First-principles data

## tetragonal MgMnGa2 (space group P4/mmm)
r2SCAN results
electrons per atom (filled shells, Mn 3d): 5.7
band centre from the Fermi level (filled shells, Mn 3d): -3.09 eV
electrons per atom (filled shells, Ga 4s): 1.3
band centre from the Fermi level (filled shells, Ga 4s): -6.61 eV
electrons per atom (filled shells, Ga 4p): 2.7
band centre from the Fermi level (filled shells, Ga 4p): -3.60 eV

## Li4AgCrCl8 (space group Cmmm)
r²SCAN+U results
effective density of valence states at 300 K: 4.2e+20 per cm³
distance to the next valence band of its spin: 0.02 eV
distance to the valence top of the other spin: 0.00 eV